1. a-HfO₂ with an OH site density of 6.7 sites/nm², reaction O-H* + HfCp(NMe2)3 → O-Hf(C5H5)(NMe2)2* + HNMe2 (HfCp(NMe2)3 = (cyclopentadienyl)tris(dimethylamido)hafnium) at a full inhibitor layer of octylphosphonic acid (bound by OctPO3H2 + OH* → PC8H17O3* + H* + H2O; 5.0 per nm²), less one molecule per cell,, 1.19 nm² cell: optB88-vdW//r2SCAN+rVV10 (remark: not checked against measurements; from a constrained structure, not a true saddle; one patch of a glass that a learned potential made; the reference layer relaxed to a lower form) saddle-point energy relative to the isolated reactants 6.78 eV, transition-state energy relative to the adsorbed state 7.89 eV, shift of the transition-state energy by the inhibitor, inhibited less uninhibited surface, each at its best site 8.52 eV